Computed values

At the PBE level, La3Co4Ge4 (Immm) shows a ΔH_f of -0.56 eV/atom. According to PBEsol, polydymite (Ni3S4) has a ΔH_f of -0.48 eV/atom. In the lab, it shows a formation enthalpy of -301.2 kJ/mol (298 K). According to LDA, ordered MgPbSe1.5Te0.5 (P3m1, trigonal) (remark: doubtful: it includes the strain energy of another functional's geometry) has a ΔH_f of -0.64 eV/atom. At the r2SCAN+D3(BJ) level, AuAlF4 (Cmmm, orthorhombic) shows a ΔH_f of -2.57 eV/atom. According to revPBE+D3(BJ), Ga4PAs2Sb (P3m1) (remark: doubtful: it includes the strain energy of another functional's geometry) has a ΔH_f of -0.19 eV/atom. According to LAK, SnGeTe2 (C2/m) (C2/m order) (remark: doubtful: it includes the strain energy of another functional's geometry) has a ΔH_f of 0.01 eV/atom. At the PET-OMAD-S (machine-learned potential) level, ordered MgS0.5Se0.5 (P3m1, trigonal) shows a ΔH_f of -1.31 eV/atom. According to rev-vdW-DF2, HfWSSe3 (P3m1) has a ΔH_f of -0.91 eV/atom. At the PBEsol level, ordered Sr0.5Ca0.5TiO3 (P4/mmm, tetragonal) shows a ΔH_f of -3.22 eV/atom. At the PBEsol level, TaW2Re (F-43m, cubic) shows a ΔH_f of -0.14 eV/atom. According to MACE-MPA-0 (machine-learned potential), NaScZr2O6 (Fm-3m, cubic) has a ΔH_f of -2.78 eV/atom. According to PBE, Cd3Cu3P4 (P-42m, tetragonal) has a ΔH_f of 0.16 eV/atom.